Calculated properties

| compound | symmetry | case | theory | remark | result |
|---|---|---|---|---|---|
| orthorhombic TiCu4Al | #65 | - | r²SCAN | - | lowest Γ-point phonon frequency excluding acoustic modes (imaginary reported as negative) 34.05 cm^-1 |
| tetragonal Os6AlSi | #123 | using the Ni6AlSi cell parameters | GGA-PBEsol | - | lowest Γ-point phonon frequency excluding acoustic modes (imaginary reported as negative) 50.54 cm^-1 |
| triclinic CaCd2Al2Se6 | #1 | using the CaMg2Al2Se6 cell parameters | GGA-PBEsol | - | low-frequency dielectric constant 10.0 |
| tetragonal MgCuZnCdSe4 | #82 | at p = 2 GPa | LDA | - | V/N 22.8 Å^3/atom |
| rhombohedral Pb3SnSTe3 | #160 | - | GGA-PBEsol | - | V/N 30.7 Å^3/atom |
| rhombohedral Mg2CdHg4S7 | #160 | +1% (0001) biaxial strain | HSE | without LO-TO splitting | highest optical phonon frequency at Γ 379 cm^-1 |
| orthorhombic ordered In0.25Ga0.75P0.25Sb0.5As0.25 | #25 | uniaxial strain ε = -1% along [001] | HSE | - | V/N 26.4 Å^3/atom |
| monoclinic CsLiSnBr4Cl2 | #5 | (001)-plane biaxial strain: -3%, cell clamped out of plane | GGA-PBEsol | - | lowest Γ-point phonon frequency excluding acoustic modes (imaginary reported as negative) 31.63 cm^-1 |
| rhombohedral ordered Sc0.2In0.6Ga0.2N | #160 | -1.5% (0001) biaxial strain | PET-MAD-S 1.6+D3(BJ) (machine-learned potential) | - | V/N 14.1 Å^3/atom |
| rhombohedral ordered In0.4Al0.6P0.4Sb0.6 | #160 | - | HSE | - | theoretical smallest direct gap 0.191 eV |
| tetragonal ordered Sn0.5Si0.25Ge0.25O2 | #119 | - | r2SCAN-L | - | theoretical smallest direct gap 1.964 eV |
| monoclinic ordered GaTe0.25Se0.25S0.5 | #8 | - | r2SCAN+D3(BJ) | - | Ga–neighbour distance averaged over the 4 closest atoms 2.442 angstrom |
| cubic Ba4Cu | #221 | using the Ba4Pt cell parameters | LDA | - | D(E) averaged from about 0.2 eV below to about 0.2 eV above EF 1.164 states/eV per atom |
| rock-salt BaO | - | -2.4% (001) biaxial strain | r²SCAN | - | strain-induced change in total energy 12.25 meV per atom; half-trace of the in-plane stress tensor (compression negative) -4.080 GPa |
| monoclinic NbAl | #11 | - | GGA-PBEsol | - | ΔEf -0.29 eV atom⁻¹ |
| tetragonal VGeBi | #107 | - | LDA | - | ΔEf 0.12 eV atom⁻¹ |